First-principles data

Ti4Pt (R-3m) | HSE06 | formation energy: -0.48 eV per atom